Simulation summary

SrMgHf2S6 (C2/m); DFT (r2SCAN); formation energy -1.93 eV/atom
Y₃Os (Pnma, #62); DFT (r2SCAN); formation energy -0.24 eV/atom
Pt₁₅RuS₁₆ (I-4, #82); DFT (r2SCAN); formation energy -0.47 eV/atom
Mg₂Ga₄O₂S₅Cl₂ (P-3m1, #164); r2SCAN+rVV10; formation energy -1.47 eV/atom
AgZn2RhO4 (P-3m1); hybrid DFT (HSE06); formation energy -1.09 eV/atom
Ni₂Ge₂Se₃S (Fmm2, #42); DFT (r2SCAN); formation energy -0.14 eV/atom
CaAlSi2 (P-3m1); r2SCANh; formation energy -0.35 eV/atom
Hf₉Si₈N₁₆ (P-31m, #162); DFT (r2SCAN); formation energy -1.40 eV/atom
WRu₃ (P6₃/mmc, #194); DFT (r2SCAN); formation energy -0.05 eV/atom
NaNi2CoO6 (I41/amd); r2SCAN+U+rVV10; formation energy -0.99 eV/atom
ThFe₂Co₂Si₂P₁₀ (C2/m, #12); r2SCAN+rVV10; formation energy -0.60 eV/atom
K₂HgSe₂ (C2/m, #12); r2SCAN+rVV10; formation energy -0.98 eV/atom
Ta₂Co₂GeSi (P-4m2, #115); DFT (r2SCAN); formation energy -0.54 eV/atom
RbY10O10 (I4/mmm); r2SCAN+rVV10; formation energy -3.03 eV/atom
K₂Ca(HF₂)₄ (P4/nnc, #126); DFT (r2SCAN); formation energy -2.60 eV/atom
MgSeO4 (Cmcm); DFT (r2SCAN); formation energy -1.57 eV/atom [measured: MgSeO4 (phase not stated): formation enthalpy = -968.51 kJ/mol (298 K)]